{"compound": "Cu", "space_group": "Fm-3m, #225", "system": "interstitial C paired with Ti substituting for Cu, 108-site cell, d_pair = 4.08 Å, 1 host neighbor in common, CN(C–Cu) = 6", "method": "r²SCAN", "d_min(C-Cu) [Å]": 1.89}